Computed values

RhCo4Ga5 (space group P4/mmm), (110) surface, 6.1 Å film by hybrid DFT (HSE06) (remark: doubtful) => spin polarization near the Fermi level -9.43 %
FePt2Ni8 (space group C2/m, #12) by HISS (remark: doubtful: the cells may be in different spin or electronic states, so their differences needn't come from the stated change) => spin polarization near the Fermi level -24.31 %, maximum local spin moment 3.534 μB
Mn4Co3Ni(100) surface (space group I4/mmm, #139), 6.0 Å film by hybrid DFT (HSE06) (remark: doubtful) => spin polarization near the Fermi level -16.12 %
FeAuZn(101) surface (space group P4/nmm, #129), 11.3 Å film by hybrid DFT (HSE06) (remark: doubtful) => spin polarization near the Fermi level -24.21 %
DyAgSn (space group P6_3mc, #186) by SCAN+rVV10 => spin polarization near the Fermi level -91.36 %, maximum local spin moment 4.781 μB
rock-salt TmAs (space group Fm-3m), (110) surface, 6.1 Å film by DFT (PBEsol) => spin polarization near the Fermi level -83.62 %, maximum local spin moment 1.535 μB
CeCu2In(110) surface (space group Fm-3m, #225), 7.0 Å film by DFT (PBEsol) => spin polarization near the Fermi level 58.91 %, maximum local spin moment 0.798 μB
Co2Pt2NiAl(110) surface (space group P4mm, #99), 7.6 Å film by HSE03 (remark: doubtful) => spin polarization near the Fermi level -26.84 %
Fe2Pt (space group I41/amd), (001) surface, 16.9 Å film by DFT (r2SCAN) (remark: doubtful) => spin polarization near the Fermi level -71.65 %
VMo2S4 (space group P-1, #2), Ta_V, 1 in 4 by TM => spin polarization near the Fermi level -4.51 %, net μ_spin per cell 0.874 μB, maximum local spin moment 1.785 μB
NiCu (space group P6_3/mmc, #194), neutral Cu_Ni, 36-atom cell by DFT (r2SCAN) => spin polarization near the Fermi level -40.73 %, maximum local spin moment 0.349 μB
CrRh2Sn (space group I4/mmm, #139), neutral Rh_Sn, 32-atom cell by TM => spin polarization near the Fermi level -9.46 %, net μ_spin per cell 2.052 μB, maximum local spin moment 2.890 μB
Cu3Au-type MnPt3, Bi_Mn, 1 in 8 by DFT (LDA) => spin polarization near the Fermi level 33.96 %, net μ_spin per cell 29.51 μB, maximum local spin moment 3.596 μB
dinickel germanide (Ni2Ge) (space group P6_3/mmc, #194), Cr_Ge, 25% Cr by hybrid DFT (HSE06) => spin polarization near the Fermi level -11.70 %, maximum local spin moment 3.197 μB
Heusler MnPd2Sn(110) surface, 6.7 Å film by r²SCAN+rVV10 (remark: doubtful) => spin polarization near the Fermi level -9.34 %
BaCaCuBiO5 (space group P4mm, #99) by hybrid DFT (HSE06) => spin polarization near the Fermi level -35.17 %, maximum local spin moment 0.725 μB
TaMn4Zn (space group F-43m), neutral Mn-on-Zn antisite, 24-atom cell by hybrid DFT (HSE06) => spin polarization near the Fermi level -36.74 %, maximum local spin moment 3.873 μB
CuPtF6 (space group P-31c, #163) by DFT (r2SCAN) => spin polarization near the Fermi level -99.86 %, maximum local spin moment 0.802 μB
nickel (Ni), W_Ni, 1 in 27 by hybrid DFT (HSE06) => spin polarization near the Fermi level -38.77 %, maximum local spin moment 0.953 μB
MnAu5Cu6 (space group Immm), (001) surface, 5.9 Å film by hybrid DFT (HSE06) (remark: doubtful) => spin polarization near the Fermi level 11.35 %
Co3Pt2Al, (110) surface slab, about 8 Å thick ({110} on the underlying tetragonal axes), with Mn for the outermost Al by DFT (PBEsol) => spin polarization near the Fermi level -57.54 %, maximum local spin moment 3.242 μB
FePt2(001) surface (space group I4_1/amd, #141), 5.7 Å film by HISS (remark: doubtful) => spin polarization near the Fermi level -43.74 %
L12 VPd3, Ge_Pd, 1 in 24 by DFT (LDA) => spin polarization near the Fermi level 80.91 %, maximum local spin moment 1.697 μB
CaCr2B6 (space group Immm, #71), Fe_Cr, 1 in 6 by MS1 (remark: doubtful) => spin polarization near the Fermi level 1.76 %, net μ_spin per cell 2.543 μB, maximum local spin moment 1.209 μB